Computed values

rhombohedral Ca2 P1 Rh3 in R-3m, #166, Pd(Rh), 1 of 12 replaced | r2SCAN | near-Fermi-level density of states (DOS, window half-width ≈ 0.4 eV): 0.440 states/eV per atom
Ge1 La3 N1, slab cut parallel to the (100) plane, thickness t ≈ 10 Å (ordered-cell indices), Lu substitution at the outermost La sites | PBEsol | calculated band gap: 0.00 eV